Calculated properties

Calculations on MoB2O6 (Cm) with DFT (r2SCAN) yield a mean atomic volume of 12.8 Å^3/atom.
With DFT (r2SCAN), we obtain for zinc-blende GeSi (NM calculation) a mean atomic volume of 21.3 Å^3/atom.